Simulation summary

compound & system & functional & remark & Arrhenius activation energy of the reaction from the adsorbed state at 250 °C [eV] & base-10 logarithm of the unimolecular rate constant from the adsorbed state in s⁻¹ at 250 °C & lg(k$_{rev}$/s⁻¹), T = 250 °C & decadic logarithm of the reaction probability per incident molecule at 250 °C \\
\hline
amorphous SiO2 with 4.1 OH per nm² & reaction [C2HN3]H* + RuO4 → [C2HN3]ORuO2(OH)* at a full inhibitor layer of 1,2,4-triazole (bound by triazole + OH* → C2H2N3* + H2O; 3.4 per nm²), less one molecule per cell,, 1.45 nm² cell, gas at 10 Pa & transition-state theory on optB88-vdW//r²SCAN+rVV10 & not checked against measurements; from a constrained structure, not a true saddle; one patch of a glass that a learned potential made; the slab has a lower form; with estimated vibrations & 0.95 & 2.1 & -7.1 & -8.9 \\